DFT results

Compound  Space group  measured  Functional  Result
Na2CuBr4  Cmmm  -  r2SCAN meta-GGA  density 3.685 g cm⁻³; mean nearest-neighbour (NN) spacing 2.646 angstrom; lattice parameter a 8.508 angstrom; unit-cell edge length b 11.32 angstrom; c lattice constant 4.015 angstrom; mean bond length between the Cu site and its 6 nearest neighbours 2.642 angstrom
HfTa2Ir3Zn6  Cmm2  -  r2SCAN meta-GGA  density 13.74 g cm⁻³; mean nearest-neighbour (NN) spacing 2.627 angstrom; lattice parameter a 4.268 angstrom; unit-cell edge length b 12.84 angstrom; c lattice constant 6.658 angstrom; mean bond length between the Ir site and its 13 nearest neighbours 2.819 angstrom
CeAu6Si2  P4/mmm  -  GGA-PBEsol  density 14.30 g cm⁻³; mean nearest-neighbour (NN) spacing 2.622 angstrom; lattice parameter a 4.232 angstrom; c lattice constant 8.934 angstrom; mean bond length between the Ce site and its 16 nearest neighbours 3.228 angstrom
V2Hf2O7  C2/m  -  r2SCAN meta-GGA  density 6.524 g cm⁻³; mean nearest-neighbour (NN) spacing 1.956 angstrom; lattice parameter a 6.574 angstrom; unit-cell edge length b 8.402 angstrom; c lattice constant 5.319 angstrom; lattice parameter β (conventional cell) 98.44 deg
Ni6InGaN  P42/mmc  -  r2SCAN meta-GGA  density 8.985 g cm⁻³; mean nearest-neighbour (NN) spacing 2.037 angstrom; lattice parameter a 5.281 angstrom; c lattice constant 7.300 angstrom
Pd4Co3Sn2  C2/m  -  GGA-PBEsol  density 10.80 g cm⁻³; mean nearest-neighbour (NN) spacing 2.599 angstrom; lattice parameter a 8.438 angstrom; unit-cell edge length b 3.942 angstrom; c lattice constant 8.115 angstrom; lattice parameter β (conventional cell) 107.0 deg
Ru5Ir  Cmmm  -  GGA-PBEsol  density 14.32 g cm⁻³; mean nearest-neighbour (NN) spacing 2.662 angstrom; lattice parameter a 3.780 angstrom; unit-cell edge length b 11.33 angstrom; c lattice constant 3.778 angstrom; mean bond length between the Ru site and its 8 nearest neighbours 2.667 angstrom
C4H6N2S2Si  Pmmn  -  HSE06+D3  density 1.377 g cm⁻³; mean nearest-neighbour (NN) spacing 1.222 angstrom; lattice parameter a 7.509 angstrom; unit-cell edge length b 10.21 angstrom; c lattice constant 5.487 angstrom; mean bond length between the Si site and its 4 nearest neighbours 1.789 angstrom
Cu5AgSe  P4/mmm  -  r2SCAN meta-GGA  density 8.400 g cm⁻³; mean nearest-neighbour (NN) spacing 2.563 angstrom; lattice parameter a 3.736 angstrom; c lattice constant 7.147 angstrom; average distance from the Cu site to the atoms in its nearest-neighbour shell 2.680 angstrom
B2 USb  -  USb (NaCl type, Fm-3m): density = 9.98 g/cm³  GGA-PBEsol  density 12.13 g cm⁻³; mean nearest-neighbour (NN) spacing 3.174 angstrom; lattice parameter a 3.665 angstrom; d_min(U–any atom) 3.174 angstrom
SrPdBr6  R-3  -  HSE06 hybrid DFT  density 4.476 g cm⁻³; mean nearest-neighbour (NN) spacing 2.555 angstrom; lattice parameter a 6.775 angstrom; c lattice constant 18.86 angstrom; mean bond length between the Pd site and its 6 nearest neighbours 2.471 angstrom
rock salt MgO  -  density = 3.58 g/cm³ (periclase, 298 K), a = 4.213 Å (bulk)  rev-vdW-DF2  density 3.558 g cm⁻³; lattice parameter a 4.222 angstrom
FeTl5Cd  Ama2  -  GGA-PBEsol  density 11.52 g cm⁻³; mean nearest-neighbour (NN) spacing 2.882 angstrom; lattice parameter a 9.637 angstrom; unit-cell edge length b 7.779 angstrom; c lattice constant 9.154 angstrom; average distance from the Tl site to the atoms in its nearest-neighbour shell 3.201 angstrom
In2Al6N4Sb3As  Cm  -  GGA-PBEsol  density 4.638 g cm⁻³; mean nearest-neighbour (NN) spacing 2.142 angstrom; lattice parameter a 12.91 angstrom; unit-cell edge length b 8.183 angstrom; c lattice constant 6.328 angstrom; lattice parameter β (conventional cell) 108.0 deg
Lu2S3  Pnma  Lu2S3 (rhombohedral, R-3c): density = 6.26 g/cm³ (298 K)  rev-vdW-DF2  density 7.390 g cm⁻³; mean nearest-neighbour (NN) spacing 2.708 angstrom; lattice parameter a 10.39 angstrom; unit-cell edge length b 3.758 angstrom; c lattice constant 10.27 angstrom; average distance from the Lu site to the atoms in its nearest-neighbour shell 2.734 angstrom
LiSmS2  R-3m  -  GGA-PBEsol  density 4.515 g cm⁻³; mean nearest-neighbour (NN) spacing 2.726 angstrom; lattice parameter a 3.963 angstrom; c lattice constant 17.96 angstrom; mean bond length between the Li site and its 6 nearest neighbours 2.717 angstrom